First-principles data

Crystal; Space group; System; Method; Remark; Principal ¹⁷⁷Hf hyperfine value (smallest in size) [MHz]; Principal ¹⁷⁷Hf hyperfine value (middle in size) [MHz]; Principal ¹⁷⁷Hf hyperfine value (largest in size) [MHz]
HfO2; Pca21; Al on Hf's site next to Ta on Hf's site, charge +1, spin 1/2, about C1 symmetry, nucleus: Hf with 7 O at 2.02 to 2.46 Å, 2.46 Å from the atom with the most spin; HSE06 hybrid DFT; "the electron may be partly the host's own; the isotropic part lacks core polarization"; -8.40; -9.21; -9.45